First-principles data

r²SCAN gives Fe5Co4Al in R3m a net magnetization of 1.97 μB/atom.

r2SCAN+rVV10 predicts that wurtzite zinc monosulfide in #186 has a net magnetization of 0.00 μB/atom.

r²SCAN gives LuPd<sub>2</sub>Ag<sub>2</sub> in #65 a net magnetization of 0.00 μB/atom.

r²SCAN predicts that BaAgCuSiSe4 in Cc has a net magnetization of 0.00 μB/atom.

r²SCAN gives MgHgCd2S4 in I-42m a net magnetization of 0.00 μB/atom.

r2SCAN+rVV10 gives Ag<sub>6</sub>TlSe in #63 a net magnetization of 0.00 μB/atom.

r²SCAN predicts that Mo2C in Pbcn has a net magnetization of 0.00 μB/atom.

r²SCAN predicts that Sr<sub>7</sub>CaIr<sub>2</sub>O<sub>12</sub> in #155 has a net magnetization of 0.09 μB/atom.